{"formula": "InGaZnO4 in the amorphous state", "case": "reaction Zn-O + NH3 → Zn-NH2 + H-O of one molecule with one Zn-O bond, attack on Zn in one ZnO5 unit, breaking a representative 1.97 Å bond to O with 1 Zn and 3 In neighbors at 92°, 115° and 139° to that bond", "xc": "r2SCAN+rVV10", "remark": "this method missed its lab check on reaction energies; a learned potential made the glass; other bonds change too; the search is unsure in glasses with a metal; the attacked bond doesn't fully break", "Gibbs free energy of reaction at 25 °C with each gas at 1 bar [eV]": 1.99, "Gibbs free energy of reaction at 400 °C with each gas at 1 bar [eV]": 2.64, "Gibbs free energy of reaction at 900 °C with each gas at 1 bar [eV]": 3.46}
{"formula": "amorphous La2Hf2O7", "case": "reaction Hf-O + NH3 → Hf-NH2 + H-O of one molecule with one Hf-O bond, at one 2.03 Å bond picked for a low transition state, with the attacked Hf bonded to 6 O, and the leaving O to 1 Hf and 3 La at angles of 87°, 95° and 96° to the bond", "xc": "r2SCAN+rVV10", "remark": "this method missed its lab check on reaction energies; a learned potential made the glass; other bonds change too; the search is unsure in glasses with a metal; the attacked bond doesn't fully break", "Gibbs free energy of reaction at 25 °C with each gas at 1 bar [eV]": 0.89, "Gibbs free energy of reaction at 400 °C with each gas at 1 bar [eV]": 1.54, "Gibbs free energy of reaction at 900 °C with each gas at 1 bar [eV]": 2.35}
{"formula": "GeSe in the amorphous state", "case": "reaction Ge-Ge + H2O → Ge-OH + H-Ge of one molecule with one Ge-Ge bond, cleaving one typical 2.5 Å bond, attacked Ge center with 2 Se and 2 Ge ligands, leaving Ge with 2 Se and 2 Ge, angles to the bond at the leaving atom 92°, 99° and 144°", "xc": "r2SCAN+rVV10", "remark": "this method missed its lab check on reaction energies; a learned potential made the glass", "Gibbs free energy of reaction at 25 °C with each gas at 1 bar [eV]": 1.10, "Gibbs free energy of reaction at 400 °C with each gas at 1 bar [eV]": 1.70, "Gibbs free energy of reaction at 900 °C with each gas at 1 bar [eV]": 2.44}
{"formula": "GeSe2 in the amorphous state", "case": "reaction Ge-Se + HF → Ge-F + H-Se of one molecule with one Ge-Se bond, representative scissile bond of 2.38 Å, attacked Ge center 4-fold coordinated by Se, departing Se 2-fold by Ge with a bond angle of 80°", "xc": "r2SCAN+rVV10", "remark": "this method missed its lab check on reaction energies; a learned potential made the glass", "Gibbs free energy of reaction at 25 °C with each gas at 1 bar [eV]": 0.70, "Gibbs free energy of reaction at 400 °C with each gas at 1 bar [eV]": 1.22, "Gibbs free energy of reaction at 900 °C with each gas at 1 bar [eV]": 1.89}
{"formula": "LaAlO3 in the amorphous state", "case": "reaction Al-O + HCl → Al-Cl + H-O of one molecule with one Al-O bond, at one 1.74 Å bond chosen for a low-energy saddle point, where the Al under attack has 4 O neighbours and the leaving O has 2 Al and 1 La, its other bonds lying at 114° and 139° to this one", "xc": "r2SCAN+rVV10", "remark": "this method missed its lab check on reaction energies; a learned potential made the glass; other bonds change too; the search is unsure in glasses with a metal; the molecule falls apart with no barrier; the attacked bond doesn't fully break", "Gibbs free energy of reaction at 25 °C with each gas at 1 bar [eV]": -0.20, "Gibbs free energy of reaction at 400 °C with each gas at 1 bar [eV]": 0.39, "Gibbs free energy of reaction at 900 °C with each gas at 1 bar [eV]": 1.16}
{"formula": "La2Si2O7 in the amorphous state", "case": "reaction La-O + HCl → La-Cl + H-O of one molecule with one La-O bond, attack at the La of one LaO6 unit, on a typical 2.46 Å bond whose leaving O is linked to 1 Si and 2 La at 120° and 132° to it", "xc": "r2SCAN+rVV10", "remark": "this method missed its lab check on reaction energies; a learned potential made the glass; other bonds change too; the search is unsure in glasses with a metal; the molecule falls apart with no barrier", "Gibbs free energy of reaction at 25 °C with each gas at 1 bar [eV]": 0.45, "Gibbs free energy of reaction at 400 °C with each gas at 1 bar [eV]": 1.04, "Gibbs free energy of reaction at 900 °C with each gas at 1 bar [eV]": 1.80}
{"formula": "Ga2O3 in the amorphous state", "case": "reaction Ga-O + HF → Ga-F + H-O of one molecule with one Ga-O bond, breaking one 1.79 Å bond, chosen for its low saddle-point energy, between an attacked Ga with 4 O ligands and a leaving O linking 2 Ga at an angle of 103°", "xc": "r2SCAN+rVV10", "remark": "this method missed its lab check on reaction energies; a learned potential made the glass; other bonds change too; the search is unsure in glasses with a metal; the molecule falls apart with next to no barrier; the attacked bond doesn't fully break", "Gibbs free energy of reaction at 25 °C with each gas at 1 bar [eV]": -1.04, "Gibbs free energy of reaction at 400 °C with each gas at 1 bar [eV]": -0.46, "Gibbs free energy of reaction at 900 °C with each gas at 1 bar [eV]": 0.28}
{"formula": "ZrO2 in the amorphous state", "case": "reaction Zr-O + CH3OH → Zr-OCH3 + H-O of one molecule with one Zr-O bond, one representative bond, d(Zr–O) = 2.05 Å, forming ∠Zr–O–Zr = 99° and 125°, attacked Zr bound to 6 O, leaving O to 3 Zr", "xc": "r2SCAN+rVV10", "remark": "this method missed its lab check on reaction energies; a learned potential made the glass; other bonds change too; the search is unsure in glasses with a metal; the molecule splits at another bond first", "Gibbs free energy of reaction at 25 °C with each gas at 1 bar [eV]": 3.00, "Gibbs free energy of reaction at 400 °C with each gas at 1 bar [eV]": 3.79, "Gibbs free energy of reaction at 900 °C with each gas at 1 bar [eV]": 4.81}